First-principles data

Lu2CTe (No. 194); r2SCAN meta-GGA; ε2 at 3 eV excluding the intraband (Drude) term 6.4; ε2 at 5 eV excluding the intraband (Drude) term 11
Ta5Mn (No. 123); r2SCAN meta-GGA; DOS(EF) 0.81 per eV per atom